Ir(CH2CHCH2)* dissociation into Ir* and CH2CHCH2* on Si-terminated IrSi(011) (b < a < c setting) / harmonic transition-state theory on optB88-vdW//rev-vdW-DF2 (remark: the same calculation in rev-vdW-DF2 missed its lab check on barriers; the surface itself rearranges; the barrier may be far too high, as the path may not begin at the reactant's lowest pose) / log10 of the forward rate constant in s⁻¹ (200 °C): -1.5 / log10 of the forward rate constant in s⁻¹ (300 °C): 1.0 / log10 of the forward rate constant in s⁻¹ (400 °C): 2.8 / log10 of the backward rate constant in s⁻¹ (300 °C, per site at unit coverages): 7.8
Ru(OH)F4* → RuF4* + OH* on Ru(0001) / harmonic transition-state theory on rev-vdW-DF2 (remark: this method missed its lab check on barriers) / log10 of the forward rate constant in s⁻¹ (200 °C): 9.3 / log10 of the forward rate constant in s⁻¹ (300 °C): 10.0 / log10 of the forward rate constant in s⁻¹ (400 °C): 10.4 / log10 of the backward rate constant in s⁻¹ (300 °C, per site at unit coverages): 7.5
CCN* → C2* + N* on Ru/Si-terminated RuSi(110) with the CsCl structure / harmonic transition-state theory on rev-vdW-DF2 (remark: this method missed its lab check on barriers; a much lower path may exist) / log10 of the forward rate constant in s⁻¹ (200 °C): -10.2 / log10 of the forward rate constant in s⁻¹ (300 °C): -6.4 / log10 of the forward rate constant in s⁻¹ (400 °C): -3.7 / log10 of the backward rate constant in s⁻¹ (300 °C, per site at unit coverages): -0.9
cleavage of SiI2CH2CHCH2* into CH2CHCH2* and SiI2* on PtSi(011) terminated by Si (axis convention b < a < c) / harmonic transition-state theory on r²SCAN+rVV10//rev-vdW-DF2 (remark: the same calculation in rev-vdW-DF2 missed its lab check on barriers; a lower path, on which other bonds change too, may exist) / log10 of the forward rate constant in s⁻¹ (200 °C): -1.8 / log10 of the forward rate constant in s⁻¹ (300 °C): 1.1 / log10 of the forward rate constant in s⁻¹ (400 °C): 3.1 / log10 of the backward rate constant in s⁻¹ (300 °C, per site at unit coverages): 4.5
reaction MoF* → Mo* + F* on Mo(321) precovered with 5.4 F per nm², surface cell area 1.11 nm² / harmonic transition-state theory on RPBE//rev-vdW-DF2 (remark: the layer rearranges into a higher form than its reference, and a lower one may exist; may be too fast, as any rise to the separated fragments isn't counted) / log10 of the forward rate constant in s⁻¹ (200 °C): 3.2 / log10 of the forward rate constant in s⁻¹ (300 °C): 4.7 / log10 of the forward rate constant in s⁻¹ (400 °C): 5.9
step in which adsorbed CH2CCHC and adsorbed O react to give adsorbed CHCCHC and adsorbed OH on Ir(111) / harmonic transition-state theory on optB88-vdW//rev-vdW-DF2 (remark: the same calculation in rev-vdW-DF2 missed its lab check on barriers; a much lower path may exist) / log10 of the forward rate constant in s⁻¹ (200 °C, per site at unit coverages): -2.1 / log10 of the forward rate constant in s⁻¹ (300 °C, per site at unit coverages): 0.6 / log10 of the forward rate constant in s⁻¹ (400 °C, per site at unit coverages): 2.5 / log10 of the backward rate constant in s⁻¹ (300 °C, per site at unit coverages): 4.6
C6* chain formation from the C6* ring on rhodium (211), chain-C6: a chain of bare carbon atoms, ring-C6: a ring of bare carbon atoms / harmonic transition-state theory on RPBE//rev-vdW-DF2 / log10 of the forward rate constant in s⁻¹ (200 °C): 6.5 / log10 of the forward rate constant in s⁻¹ (300 °C): 7.7 / log10 of the forward rate constant in s⁻¹ (400 °C): 8.6 / log10 of the backward rate constant in s⁻¹ (300 °C): -3.8
the reaction Mo(C6H6)(NH3)* → Mo(C6H6)(NH2)* + H* on Mo/N-terminated β-Mo2N(001) / harmonic transition-state theory on RPBE//rev-vdW-DF2 (remark: close to its periodic image, so may depend on the cell's size) / log10 of the forward rate constant in s⁻¹ (200 °C): 2.4 / log10 of the forward rate constant in s⁻¹ (300 °C): 4.1 / log10 of the forward rate constant in s⁻¹ (400 °C): 5.3
CH3C(C)CH3(a) → CH3C(C)CH2(a) + H(a) on the Al-terminated (110) face of Al3Ti / harmonic transition-state theory on r²SCAN+rVV10//rev-vdW-DF2 (remark: the same calculation in rev-vdW-DF2 missed its lab check on barriers) / log10 of the forward rate constant in s⁻¹ (200 °C): 1.1 / log10 of the forward rate constant in s⁻¹ (300 °C): 3.2 / log10 of the forward rate constant in s⁻¹ (400 °C): 4.7 / log10 of the backward rate constant in s⁻¹ (300 °C, per site at unit coverages): 5.7
dissociation of adsorbed PH into adsorbed H and P on Al-terminated RuAl(100) / harmonic transition-state theory on RPBE//rev-vdW-DF2 / log10 of the forward rate constant in s⁻¹ (200 °C): 12.2 / log10 of the forward rate constant in s⁻¹ (300 °C): 12.4 / log10 of the forward rate constant in s⁻¹ (400 °C): 12.5 / log10 of the backward rate constant in s⁻¹ (300 °C, per site at unit coverages): 5.2
the reaction Me-amd* → CH3CNCH3* + CH3N* on Ni/Si-terminated NiSi(111), Me-amd: N,N'-dimethylacetamidinate / harmonic transition-state theory on r²SCAN+rVV10//rev-vdW-DF2 (remark: the same calculation in rev-vdW-DF2 missed its lab check on barriers) / log10 of the forward rate constant in s⁻¹ (200 °C): 8.4 / log10 of the forward rate constant in s⁻¹ (300 °C): 9.2 / log10 of the forward rate constant in s⁻¹ (400 °C): 9.8 / log10 of the backward rate constant in s⁻¹ (300 °C, per site at unit coverages): 3.4
MoSi2(110) surface step CH3CH2CH3(a) → CH3CH2CH2(a) + H(a) (tetragonal phase, Mo/Si-terminated) / harmonic transition-state theory on rev-vdW-DF2 (remark: this method missed its lab check on barriers) / log10 of the forward rate constant in s⁻¹ (200 °C): 2.6 / log10 of the forward rate constant in s⁻¹ (300 °C): 4.2 / log10 of the forward rate constant in s⁻¹ (400 °C): 5.4 / log10 of the backward rate constant in s⁻¹ (300 °C, per site at unit coverages): 7.6 / log10 of the reaction probability per collision from the gas (300 °C): -7.0
reaction Al(hfac)(CH3)2* → Al(hfac)(CH3)* + CH3* on Al-terminated θ-CuAl2(001), hfac: hexafluoroacetylacetonate / harmonic transition-state theory on r²SCAN+rVV10//rev-vdW-DF2 (remark: the same calculation in rev-vdW-DF2 missed its lab check on barriers; the barrier may be too low, as DFT didn't follow the whole path) / log10 of the forward rate constant in s⁻¹ (200 °C): 9.4 / log10 of the forward rate constant in s⁻¹ (300 °C): 9.9 / log10 of the forward rate constant in s⁻¹ (400 °C): 10.3 / log10 of the backward rate constant in s⁻¹ (300 °C, per site at unit coverages): 6.4 / log10 of the reaction probability per collision from the gas (300 °C): 0.0
the reaction SiH3OCH(CH3)2* → CH3CH(CH3)O* + SiH3* on Si-terminated C49-TiSi2(021) (axes a < c < b) / harmonic transition-state theory on r²SCAN+rVV10//rev-vdW-DF2 (remark: the same calculation in rev-vdW-DF2 missed its lab check on barriers; DFT didn't follow the whole path) / log10 of the forward rate constant in s⁻¹ (200 °C): 5.4 / log10 of the forward rate constant in s⁻¹ (300 °C): 6.6 / log10 of the forward rate constant in s⁻¹ (400 °C): 7.5 / log10 of the backward rate constant in s⁻¹ (300 °C, per site at unit coverages): -6.2 / log10 of the reaction probability per collision from the gas (300 °C): -5.7
HI_ads + O_ads -> OH_ads + I_ads on t-WSi2(112) (Si-terminated) / harmonic transition-state theory on r²SCAN+rVV10//rev-vdW-DF2 (remark: the same calculation in rev-vdW-DF2 missed its lab check on barriers; the surface itself rearranges) / log10 of the forward rate constant in s⁻¹ (200 °C, per site at unit coverages): 12.0 / log10 of the forward rate constant in s⁻¹ (300 °C, per site at unit coverages): 12.0 / log10 of the forward rate constant in s⁻¹ (400 °C, per site at unit coverages): 12.0 / log10 of the backward rate constant in s⁻¹ (300 °C, per site at unit coverages): -3.2
reaction Ti(N(CH3)2)2(NH3)Cl* → Ti(N(CH3)2)2(HCl)(NH2)* on N/Ti-terminated TiN(100) / harmonic transition-state theory on optB88-vdW//rev-vdW-DF2 (remark: the same calculation in rev-vdW-DF2 missed its lab check on barriers) / log10 of the forward rate constant in s⁻¹ (200 °C): -2.8 / log10 of the forward rate constant in s⁻¹ (300 °C): 0.1 / log10 of the forward rate constant in s⁻¹ (400 °C): 2.2